{"compound": "hydroxylated m-HfO2(-111) with terminal and bridging OH coverages of 2.3 and 2.3 nm⁻²", "system": "C atom (in C4H10O3P; bonded to 2 H, C and P) of reacted BuPO3H2 (split into C4H10O3P (on Hf) and H (on O)), surface concentration Γ = 0.76 nm⁻²", "method": "r2SCAN ΔSCF on r2SCAN+rVV10 geometries", "remark": "its lab check passed, but had no case like this; other products may be lower", "C 1s core ionization energy (relative to the vacuum level of the surface with no adsorbate, calibrated using one experimental peak) [eV]": 290.26}
{"compound": "gas-phase reaction Be(NH2)2 → Be(NH2) + NH2", "method": "ωB97M(2)//PBE0-D3(BJ)", "remark": "not checked against measurements", "BDE_298 [kJ mol⁻¹]": 484.9}
{"compound": "otherwise H-covered GaN(0001)-(2×2) N-adatom surface", "system": "reaction NH2* + H* → NH3(g) (recombinative desorption) at an adatom and the nearest rest atom (N-H and Ga-NH2), 1.05 nm² supercell", "method": "HSE06-D3(BJ)//r2SCAN+rVV10", "remark": "r2SCAN+rVV10 missed its lab check on barriers", "E_a [eV]": 1.92, "reverse reaction barrier relative to the adsorbed product state [eV]": 0.24, "overall activation energy, largest rise from any state to a later one, with desorption included [eV]": 3.23}
{"compound": "Pd_3/α-cristobalite SiO2(101) with 4.9 single Si–OH groups per nm²", "system": "energetically best mounded or standing shape", "method": "r2SCAN+rVV10", "smallest Pd-Pd separation within the cluster [angstrom]": 2.43, "minimum distance to surface O atoms [angstrom]": 2.24, "net Bader charge of the cluster [e]": 0.06, "sum of the Hirshfeld spin moments of the cluster atoms [μB]": 0.0, "energy to detach the cluster from the support with its shape held frozen (positive if bound) [eV]": 1.73}
{"compound": "amorphous In-Ga oxide (In:Ga = 1:2)", "system": "In atom (with a share of the trapped electrons; neighbours O at 2.08, 2.15, 2.16, 2.23 and 2.30 Å; nearest metal In at 2.72 Å; 5.31 Å from the defect) at interstitial H (charge -1; as a hydroxyl; nearest metals Ga at 2.4 Å, In at 2.5 Å, In at 2.8 Å, Ga at 2.9 Å and Ga at 3.0 Å)", "method": "LAK ΔSCF on r2SCAN geometries", "remark": "not checked against measurements; a learned potential made the glass; it may ionize in a larger cell; metals trap two of the electrons, and in HSE06 such forms are almost never as stable as charge +1; without the cell's charged background, about 0.2 eV higher per unit of positive charge", "In 3d core-level shift (CLS) from the mean In binding energy in the pristine film [eV]": -0.99}
{"compound": "3C-SiC (F-43m) with Al on 1.56% of the Si sites (7.6×10²⁰ cm⁻³)", "system": "periodic array of neutral dopants, at the undoped r2SCAN lattice, no spin-orbit coupling", "method": "LAK on r2SCAN geometries", "remark": "not checked against measurements", "p/N_A": 1}
{"compound": "amorphous Ga-Zn oxide (Ga:Zn = 1:1)", "system": "O atom (bonded to 1 Ga and 2 Zn; 2.91 Å from the defect) at an O vacancy (charge 0; the missing O was bonded to 1 Ga and 3 Zn; nearest metals Ga at 1.6 Å, Zn at 1.8 Å, Zn at 2.5 Å, Zn at 2.7 Å and Ga at 3.6 Å)", "method": "r²SCAN", "remark": "not checked against measurements; a learned potential made the glass; with the core hole its sign may differ", "initial-state O 1s core-level binding energy shift relative to the O average in the defect-free film [eV]": -0.55, "O 1s binding energy shift in the initial-state approximation, relative to the same atom without the defect [eV]": 0.08}
{"compound": "second intermediate in the aqueous cleavage of the Si-Ge bond of SiH2(OH)-Ge(SiH3)3 (a cluster model of SiGe) by F⁻", "system": "3 further explicit waters, etchant at 1 mol/L, associative path; at this point: with the bond broken and a new group on the center", "method": "ωB97M-V/SMD//B3LYP-D4", "net atomic charge of the silicon centre from intrinsic atomic orbitals [e]": 1.44, "net atomic charge of the leaving Ge from IAO population analysis [e]": -0.60, "Si-F Wiberg bond order (new bond)": 0.60}